crystal & system & theory & remark & nuclear quadrupole coupling constant C_Q of ¹⁷O [MHz] \\
\hline
InGaZnO4 in a low-density amorphous state at 5.24 g/cm³ & O atom (bonded to 3 In; to 3 In and 1 Zn without the defect; 1.82 Å from the defect) at an O vacancy (charge +2; the missing O was bonded to 2 In and 1 Zn; nearest metals In at 2.0 Å, In at 2.1 Å, Zn at 2.3 Å, Ga at 3.1 Å and Zn at 3.2 Å) & HSE06 on r2SCAN geometries & such values missed their lab check; a learned potential made the glass; includes a lasting rearrangement of the glass & 5.15 \\